DFT (PBEsol) run on P42/nmc tetragonal ZrO2, Sr on 3.12% of cation sites, compensating O vacancies on 1.56% of O sites, clamped to the polar phase's (111) plane at -2% biaxial strain, in its own lowest orientation, one quasi-random Zr31SrO63 cell (remark: the same calculation in r2SCAN+rVV10 missed its lab check; the tetragonal cell is distorted, and is tetragonal only on average) finished: mean static dielectric constant at fixed strain = 37.5, static relative permittivity perpendicular to the film plane, strain held fixed, 4-fold axis inclined about 55° to the normal = 39.2, minimum principal static dielectric constant (clamped, constant strain) = 21.9, intermediate principal low-frequency dielectric constant at constant strain, ionic plus electronic = 43.9, maximum principal static dielectric constant, strain-clamped = 46.8